crystal	symmetry	case	method	remark	result
rhombohedral Sc2InAlO6	R3	biaxially strained by +2% in the (0001) plane, cell otherwise fixed	r2SCAN meta-GGA	-	⟨d_NN⟩ 2.013 Å; shortest bond length from Sc to its first coordination sphere 2.078 Å; longest Sc–neighbour distance in the first coordination sphere 2.232 Å
Cd5SeTe4	C2/m	on the lattice of Sn5SeTe4	GGA-PBE	-	⟨d_NN⟩ 2.897 Å; average distance from the Cd site to its 6 nearest neighbors 3.174 Å
1T-ZrS2	-	same cell size and shape as SnS2	PBE+D3(BJ)	-	⟨d_NN⟩ 2.566 Å; average distance from the Zr site to its 6 nearest neighbors 2.566 Å
trigonal Cd2SSe	P3m1	biaxially strained by +1% in the (0001) plane, cell otherwise fixed	GGA-PBEsol	-	⟨d_NN⟩ 2.582 Å; shortest bond length from Cd to its first coordination sphere 2.539 Å; longest Cd–neighbour distance in the first coordination sphere 2.654 Å
T′-Nd2CuO4	I4/mmm	-3% biaxial strain in the (001) plane, other dimensions held	GGA-PBE	-	⟨d_NN⟩ 2.129 Å; shortest bond length from Cu to its first coordination sphere 1.916 Å; longest Cu–neighbour distance in the first coordination sphere 1.916 Å
monoclinic HfZr5N6	C2/m	shear strain of +3% between the [010] and [001] directions	GGA-PBEsol	-	⟨d_NN⟩ 2.242 Å; shortest bond length from Zr to its first coordination sphere 2.251 Å; longest Zr–neighbour distance in the first coordination sphere 2.326 Å
monoclinic Cd2AsPTe6	Cm	+1.5% [010] uniaxial strain, lateral dimensions fixed	PBE+D3(BJ)	-	⟨d_NN⟩ 2.597 Å; shortest bond length from Te to its first coordination sphere 2.454 Å; longest Te–neighbour distance in the first coordination sphere 2.584 Å
B1 MgS	-	biaxially strained by +2% in the (001) plane, cell otherwise fixed	GGA-PBEsol	-	⟨d_NN⟩ 2.590 Å; shortest bond length from S to its first coordination sphere 2.590 Å; longest S–neighbour distance in the first coordination sphere 2.642 Å
orthorhombic GeZrO4	Pmn2_1	same cell size and shape as HfZrO4	r2SCAN meta-GGA	-	⟨d_NN⟩ 1.994 Å; average distance from the Ge site to its 6 nearest neighbors 2.016 Å
rhombohedral MnNiSe2	R3m	same cell size and shape as MnNiTe2	rev-vdW-DF2	-	⟨d_NN⟩ 2.353 Å; average distance from the Se site to its 4 nearest neighbors 2.419 Å
cubic Li3Pt	Fm-3m	-	GGA-PBEsol	doubtful	⟨d_NN⟩ 2.599 Å; a-axis lattice constant 6.001 Å; average distance from the Pt site to its 12 nearest neighbors 2.733 Å
zinc-blende AlAs	F-43m	biaxially strained by +2.25% in the (001) plane, cell otherwise fixed	GGA-PBEsol	-	⟨d_NN⟩ 2.497 Å; shortest bond length from Al to its first coordination sphere 2.497 Å; longest Al–neighbour distance in the first coordination sphere 2.497 Å
monoclinic TiSnTe4	P2/m	same cell size and shape as ZrSnTe4	rev-vdW-DF2	-	⟨d_NN⟩ 2.827 Å; average distance from the Ti site to its 6 nearest neighbors 2.796 Å
cubic RbMgF3	Pm-3m	same cell size and shape as KMgF3	r2SCAN meta-GGA	-	⟨d_NN⟩ 2.150 Å; average distance from the Rb site to its 12 nearest neighbors 2.808 Å
orthorhombic In3GaS4	Cmmm	same cell size and shape as In3GaSe4	GGA-PBEsol	-	⟨d_NN⟩ 2.801 Å; average distance from the S site to its 6 nearest neighbors 2.871 Å
rhombohedral MgZnTe2	R3m	-1.5% [11-20] uniaxial strain, lateral dimensions fixed	GGA-PBEsol	-	⟨d_NN⟩ 2.658 Å; shortest bond length from Zn to its first coordination sphere 2.623 Å; longest Zn–neighbour distance in the first coordination sphere 2.665 Å